First-principles data

We ran PBE on MgPdGa6 [P4/mmm, tetragonal] and found that its density is 6.013 g/cm³, its mean distance to the nearest neighbour is 2.643 Å, its lattice constant a is 4.055 Å, its lattice constant c is 9.223 Å and its mean distance from the Mg site to its 16 nearest neighbours is 3.359 Å.